DFT results

Crystal & Symmetry & Case & Functional & Closest N-Mo contact [angstrom] \\
\hline
Mo & Im-3m & Ru_Mo-N_i pair, 2.17 Å pair in a 108-site cell, 4 host atoms common to both first shells, N–Mo coordination number 5 & r2SCAN & 1.93 \\